Simulation summary

La$_4$Pd$_5$Au$_2$ (space group P2/m) by r2SCAN => unscreened plasma energy of free electrons 2.83 eV, least unscreened plasma energy over polarisations 2.41 eV, lowest plasmon 11.04 eV, sunlight absorbed by an opaque piece 49 %, daylight through a 10 nm film 36 %, width of hyperbolic range 0.00 eV
Sn2O(CN2) (space group Pccn) by r2SCAN shifted to the HSE06 gap => refractive index at long wavelengths 2.38, electronic permittivity 5.67, refractive index at 589 nm 2.62, birefringence at long wavelengths 0.231, birefringence at 589 nm 0.393, onset of direct absorption at 1 per μm 2.37 eV